r-BN (R3m): calculated and measured properties

Density
- calculated, r²SCAN: 2.22 g/cm³
- calculated, r2SCAN+rVV10: 2.34 g/cm³
- calculated, rev-vdW-DF2: 2.321 g/cm³
- calculated, HSE06+D3: 2.34 g/cm³
- calculated, optB86b-vdW: 2.32 g/cm³
- calculated, rVV10: 2.268 g/cm³
- calculated, r2SCAN+D4: 2.32 g/cm³
- lab: 2.25 g/cm³ (rhombohedral)
- lab: 2.29 g/cm³ (r-BN)
- lab: 2.276 g/cm³ (rhombohedral)

Lattice constant c
- calculated, rev-vdW-DF2: 9.735 Å
- calculated, r2SCAN+rVV10: 9.757 Å
- lab: 10.01 Å (r-BN)
- lab: 10 Å (r-BN, 298 K, X-ray structural analysis)

Bulk modulus
- calculated, GFN1-xTB (tight binding): 125.7 GPa
- calculated, LDA: 143.3 GPa
- calculated, r²SCAN: 131 GPa
- calculated, rev-vdW-DF2: 140 GPa
- calculated, r2SCAN+rVV10: 146 GPa
- calculated, r2SCAN+D4: 143 GPa
- calculated, rVV10: 136.2 GPa
- lab: 33.4 GPa (rhombohedral, energy-dispersive XRD)